rock salt ScSe in Fm-3m, dilute solid solution of aluminum by r²SCAN (remark: it replaces Se) => heat of solution at saturation 0.28 eV, change of volume 5.5 Å³ per solute atom